[HSE06] MgZn5S5Se (Pm), Au substituting for Zn (site 3 of 5), 1 in 20: calculated largest spacing between adjacent energy levels near the Fermi level = 2.098 eV, calculated highest occupied to lowest unoccupied eigenvalue gap = 0.615 eV, net magnetic moment of the simulation cell (spin only) = 1 μ_B, max. atomic spin moment m_s = 0.288 μ_B
[r²SCAN] Cs2OsO2Cl4 (I4/mmm): calculated largest spacing between adjacent energy levels near the Fermi level = 1.965 eV, calculated highest occupied to lowest unoccupied eigenvalue gap = 1.965 eV
[HSE06] anatase TiO2 (I41/amd), Mg substituting for Ti, 1 in 10 (remark: doubtful: the cell isn't fully relaxed): calculated largest spacing between adjacent energy levels near the Fermi level = 2.183 eV, calculated highest occupied to lowest unoccupied eigenvalue gap = 2.183 eV, net magnetic moment of the simulation cell (spin only) = 2 μ_B, max. atomic spin moment m_s = 0.826 μ_B; vs experiment: undoped TiO2 (anatase, I41/amd): band gap = 3.2 eV (bulk)
[r2SCAN+rVV10] monoclinic Ga7InP6As2 (Cm, #8), Al on the Ga site (site 4 of 7), with 14.3% aluminum: calculated largest spacing between adjacent energy levels near the Fermi level = 1.594 eV, calculated highest occupied to lowest unoccupied eigenvalue gap = 1.594 eV
[r²SCAN] monoclinic Hg4Cd3MgTe8 (Pm, #6), neutral vacant Cd site (site 3 of 3), supercell of 32 atoms: calculated largest spacing between adjacent energy levels near the Fermi level = 0.606 eV, calculated highest occupied to lowest unoccupied eigenvalue gap = 0.000 eV
[HLE16] trigonal Zn3CdS3Se (P3m1, #156), Mg on the Cd site (next to 4 S), on 1 of 8 sublattice sites: calculated largest spacing between adjacent energy levels near the Fermi level = 2.123 eV, calculated highest occupied to lowest unoccupied eigenvalue gap = 2.123 eV
[HSE06] delafossite CuYO2 (R-3m, #166): calculated largest spacing between adjacent energy levels near the Fermi level = 4.154 eV, calculated highest occupied to lowest unoccupied eigenvalue gap = 4.154 eV; vs experiment: CuYO2 (phase not stated): optical gap = 3.5 eV
[SOGGA] tetragonal Tl6SI4 (P4/mnc, #128): calculated largest spacing between adjacent energy levels near the Fermi level = 1.683 eV, calculated highest occupied to lowest unoccupied eigenvalue gap = 1.683 eV; vs experiment: band gap = 2.04 eV (direct)
[HSE06] orthorhombic trilithium niobate (Pmn2_1, #31), neutral Li-on-Nb antisite defect, supercell of 32 atoms: calculated largest spacing between adjacent energy levels near the Fermi level = 2.962 eV, calculated highest occupied to lowest unoccupied eigenvalue gap = 2.846 eV, net magnetic moment of the simulation cell (spin only) = 4 μ_B, max. atomic spin moment m_s = 0.922 μ_B
[PBEsol] triclinic Zn2Hg3Mg2Te7 (P1, #1), Ga on the Zn site (site 1 of 2), on 1 of 4 sublattice sites: calculated largest spacing between adjacent energy levels near the Fermi level = 0.258 eV, calculated highest occupied to lowest unoccupied eigenvalue gap = 0.000 eV
[DD-RSH-CAM] tetragonal KRb2TeH (P4/mmm, #123), neutral vacant H site, supercell of 40 atoms (remark: doubtful): calculated largest spacing between adjacent energy levels near the Fermi level = 2.109 eV
[HSE06] In5AlAs6 (Pm), Sn substituting for In (site 5 of 5), 1 in 10: calculated largest spacing between adjacent energy levels near the Fermi level = 0.387 eV, calculated highest occupied to lowest unoccupied eigenvalue gap = 0.000 eV
[DD-r2SCANH] tetragonal SnHfO4 (I-4m2, #119), neutral vacant Hf site, supercell of 30 atoms: calculated largest spacing between adjacent energy levels near the Fermi level = 1.916 eV, calculated highest occupied to lowest unoccupied eigenvalue gap = 0.000 eV, net magnetic moment of the simulation cell (spin only) = 4 μ_B, max. atomic spin moment m_s = 0.753 μ_B
[HSE06] triclinic MnAc2O2Se2 (P-1, #2), neutral vacant O site, supercell of 28 atoms: calculated largest spacing between adjacent energy levels near the Fermi level = 1.310 eV, calculated highest occupied to lowest unoccupied eigenvalue gap = 1.047 eV, net magnetic moment of the simulation cell (spin only) = 0.000 μ_B, max. atomic spin moment m_s = 4.326 μ_B
[DD-r2SCANH] zircon-type hafnium(IV) silicate: calculated largest spacing between adjacent energy levels near the Fermi level = 8.617 eV, calculated highest occupied to lowest unoccupied eigenvalue gap = 8.617 eV; vs experiment: HfSiO4 (amorphous): band gap = 6.0 eV
[TPSSh] rhombohedral Zn4Be3Te7 (R3m, #160), neutral vacant Te site (site 5 of 7), supercell of 42 atoms: calculated largest spacing between adjacent energy levels near the Fermi level = 1.465 eV, calculated highest occupied to lowest unoccupied eigenvalue gap = 1.465 eV